Task: estimate the TASK result for an Al vacancy close to the SiO2/Al0.25Ga0.75N interface for the two polar orientations of Al0.25Ga0.75N (1.4 Å into the Al0.25Ga0.75N from interface 2 (N-face (000-1) Al0.25Ga0.75N against SiO2), site bonded to 4 N) (remark: one site in one model; the defect moves or rebonds away from this site; includes a wider rearrangement of the stack; not converged with the cell's size; the same calculation in HSE06 missed its lab check).
Answer: energy of the +2/+1 transition level relative to the valence-band edge of Al0.25Ga0.75N 1.02 eV

Task: estimate the HISS result for nitrogen vacancy near the Al2O3/Al0.25Ga0.75N(0001) interface (d = 3.5 Å from interface 2 into Al0.25Ga0.75N, (000-1) N-face of Al0.25Ga0.75N abutting Al2O3, NN: 4 Ga) (remark: one site in one model; the same calculation in HSE06 missed its lab check).
Answer: energy of the +1/-1 transition level relative to the valence-band edge of Al0.25Ga0.75N 3.88 eV

Task: estimate the HISS result for O on N's site with added H near the interface of Si3N4 on the polar faces of Al0.25Ga0.75N (depth 4.1 Å in Al0.25Ga0.75N from interface 1 between metal-polar (0001) Al0.25Ga0.75N and Si3N4) (remark: one site in one model; a metastable level in HSE06; the passivant doesn't stay bonded at the defect; its depth differs with its charge; the same calculation in HSE06 missed its lab check).
Answer: energy of the +2/+1 transition level relative to the valence-band edge of Al0.25Ga0.75N 3.44 eV